First-principles data

1. ordered Ba0.5Sr0.5HfO3 in Fm-3m: r2SCAN net spin moment 0.00 Bohr magnetons per atom